Calculated properties

- cristobalite-like GeSe2 in #122, Ir-on-Ge substitution (IrGe): r2SCAN+rVV10 nearest-neighbour distance dNN of Ir (neighbour: Se), charge -2 2.37 Å, off-center displacement of Ir (charge state -2) 0.61 Å, nearest-neighbour distance dNN of Ir (neighbour: Se), charge -3 2.39 Å, off-center displacement of Ir (charge state -3) 0.58 Å